First-principles data

We ran r2SCAN+rVV10 on AuInTe2 in I-42m (at 300 K) and found that its cubic force at classical thermal amplitudes (% of harmonic) is 23, its 100 × τ<sub>4ph</sub>⁻¹/τ<sub>total</sub>⁻¹ for heat-carrying modes is 16 and its wave-like tunneling share of κ<sub>L</sub> in percent is 6.